Simulation summary

ZnRu5Ta4 in P4/mmm, No. 123 was studied in r2SCAN, where its mean Bader effective charge Q_B of Ta equals 1.28 e, its mean Bader effective charge Q_B of Ru equals -1.07 e and its mean Bader effective charge Q_B of Zn equals 0.24 e. C5H4N2O3S2 in P-1, No. 2 was studied in r2SCAN+rVV10, where its mean Bader effective charge Q_B of C equals 0.74 e, its mean Bader effective charge Q_B of H equals 0.51 e, its mean Bader effective charge Q_B of O equals -1.23 e, its mean Bader effective charge Q_B of N equals -1.33 e and its mean Bader effective charge Q_B of S equals 0.31 e.